First-principles data

crystal & symmetry & system & theory & remark & result \\
\hline
Al$_4$Ca & I4/mmm & V$_{Al}$ defect, multiplicity 4, site-symmetry group -4m2 & r2SCAN + dilute-defect thermodynamics & this method missed its lab check on diffusion in compounds & effective defect formation energy E$_f$,eff from the local Arrhenius slope of concentration at 300 °C, stoichiometric compound 0.73 eV; effective formation energy at 300 °C with 0.2 at.% excess Al 0.92 eV; effective formation energy at 300 °C with 0.2 at.% excess Ca 0.16 eV \\
Mo$_5$Si$_3$ & I4/mcm & Mo$_{Si}$ defect, site with 4 equivalent positions in the cell and 422 symmetry & RPBE + dilute-defect thermodynamics & not checked against measurements & effective defect formation energy E$_f$,eff from the local Arrhenius slope of concentration at 300 °C, stoichiometric compound 1.88 eV; effective formation energy at 300 °C with 0.2 at.% excess Mo 0.87 eV; effective formation energy at 300 °C with 0.2 at.% excess Si 3.46 eV \\
W5Si3 & I4/mcm & W vacancy, site of multiplicity 4 and symmetry -42m & PBEsol + dilute-defect thermodynamics & the same calculation in r2SCAN missed its lab check on diffusion in compounds & effective defect formation energy E$_f$,eff from the local Arrhenius slope of concentration at 300 °C, stoichiometric compound 0.58 eV; effective formation energy at 300 °C with 0.2 at.% excess Si 0.02 eV; effective formation energy at 300 °C with 0.2 at.% excess W 0.80 eV \\
NiAl & Pm$\bar{3}$m & Ni$_{Al}$ defect & PBEsol + dilute-defect thermodynamics & not checked against measurements & effective defect formation energy E$_f$,eff from the local Arrhenius slope of concentration at 300 °C, stoichiometric compound 0.67 eV; effective formation energy at 300 °C with 0.2 at.% excess Al 2.00 eV; effective formation energy at 300 °C with 0.2 at.% excess Ni 0.00 eV \\
PdSi & Pnma & V$_{Pd}$ defect & RPBE + dilute-defect thermodynamics & the same calculation in r2SCAN missed its lab check on diffusion in compounds & effective defect formation energy E$_f$,eff from the local Arrhenius slope of concentration at 300 °C, stoichiometric compound 0.74 eV; effective formation energy at 300 °C with 0.2 at.% excess Pd 1.49 eV; effective formation energy at 300 °C with 0.2 at.% excess Si 0.11 eV \\
Ti$_5$Si$_3$ & P6$_3$/mcm & Si$_{Ti}$ defect, site with 4 equivalent positions in the cell and 3.2 symmetry & PBEsol + dilute-defect thermodynamics & not checked against measurements & effective defect formation energy E$_f$,eff from the local Arrhenius slope of concentration at 300 °C, stoichiometric compound 3.34 eV; effective formation energy at 300 °C with 0.2 at.% excess Si 1.03 eV; effective formation energy at 300 °C with 0.2 at.% excess Ti 4.79 eV \\
Al$_3$Nb & I4/mmm & Nb$_{Al}$ defect, Wyckoff site of multiplicity 2 (4/mmm) in the D022-ordered structure & RPBE + dilute-defect thermodynamics & not checked against measurements & effective defect formation energy E$_f$,eff from the local Arrhenius slope of concentration at 300 °C, stoichiometric compound 1.62 eV; effective formation energy at 300 °C with 0.2 at.% excess Al 3.78 eV; effective formation energy at 300 °C with 0.2 at.% excess Nb 0.00 eV \\
Al3Li & Pm-3m & interstitial Li, in an open site, not as a dumbbell, lowest such form found & RPBE + dilute-defect thermodynamics & not checked against measurements & effective defect formation energy E$_f$,eff from the local Arrhenius slope of concentration at 300 °C, stoichiometric compound 2.14 eV; effective formation energy at 300 °C with 0.2 at.% excess Al 2.18 eV; effective formation energy at 300 °C with 0.2 at.% excess Li 2.10 eV \\
ScAl & Pm$\bar{3}$m & Al$_{i}$ defect, near-⟨1-10⟩ Al-Al split interstitial on the Al site & r2SCAN + dilute-defect thermodynamics & not checked against measurements & effective defect formation energy E$_f$,eff from the local Arrhenius slope of concentration at 300 °C, stoichiometric compound 3.30 eV; effective formation energy at 300 °C with 0.2 at.% excess Al 2.73 eV; effective formation energy at 300 °C with 0.2 at.% excess Sc 3.70 eV \\
Mo$_3$Al & Pm$\bar{3}$n & Al$_{i}$ defect, (Al-Mo)_Mo dumbbell interstitial, axis roughly ∥ ⟨011⟩ & RPBE + dilute-defect thermodynamics & not checked against measurements & effective defect formation energy E$_f$,eff from the local Arrhenius slope of concentration at 300 °C, stoichiometric compound 6.60 eV; effective formation energy at 300 °C with 0.2 at.% excess Al 5.67 eV; effective formation energy at 300 °C with 0.2 at.% excess Mo 7.53 eV \\
LuSi & Cmcm & Lu on Si's site & r2SCAN + dilute-defect thermodynamics & not checked against measurements & effective defect formation energy E$_f$,eff from the local Arrhenius slope of concentration at 300 °C, stoichiometric compound 4.56 eV; effective formation energy at 300 °C with 0.2 at.% excess Lu 0.34 eV; effective formation energy at 300 °C with 0.2 at.% excess Si 7.46 eV \\
ZrSi & Cmcm & V$_{Zr}$ defect & r2SCAN + dilute-defect thermodynamics & this method missed its lab check on diffusion in compounds & effective defect formation energy E$_f$,eff from the local Arrhenius slope of concentration at 300 °C, stoichiometric compound 2.27 eV; effective formation energy at 300 °C with 0.2 at.% excess Si 0.63 eV; effective formation energy at 300 °C with 0.2 at.% excess Zr 4.55 eV \\
ZrSi2 & Cmcm & interstitial Si, in an open site, not as a dumbbell, lowest such form found & PBEsol + dilute-defect thermodynamics & not checked against measurements & effective defect formation energy E$_f$,eff from the local Arrhenius slope of concentration at 300 °C, stoichiometric compound 2.93 eV; effective formation energy at 300 °C with 0.2 at.% excess Si 2.33 eV; effective formation energy at 300 °C with 0.2 at.% excess Zr 4.19 eV \\
Pt$_2$Al$_3$ & P$\bar{3}$m1 & Al$_{Pt}$ defect & RPBE + dilute-defect thermodynamics & not checked against measurements & effective defect formation energy E$_f$,eff from the local Arrhenius slope of concentration at 300 °C, stoichiometric compound 1.61 eV; effective formation energy at 300 °C with 0.2 at.% excess Al 0.00 eV; effective formation energy at 300 °C with 0.2 at.% excess Pt 3.90 eV \\
Al$_2$Lu & Fd$\bar{3}$m & Al$_{i}$ defect, lowest-energy non-dumbbell interstitial found, in an open site & PBEsol + dilute-defect thermodynamics & not checked against measurements & effective defect formation energy E$_f$,eff from the local Arrhenius slope of concentration at 300 °C, stoichiometric compound 3.83 eV; effective formation energy at 300 °C with 0.2 at.% excess Al 3.33 eV; effective formation energy at 300 °C with 0.2 at.% excess Lu 4.33 eV \\
PdAl & P2$_1$3 & Al$_{Pd}$ defect & r2SCAN + dilute-defect thermodynamics & not checked against measurements & effective defect formation energy E$_f$,eff from the local Arrhenius slope of concentration at 300 °C, stoichiometric compound 1.57 eV; effective formation energy at 300 °C with 0.2 at.% excess Al 0.00 eV; effective formation energy at 300 °C with 0.2 at.% excess Pd 3.14 eV \\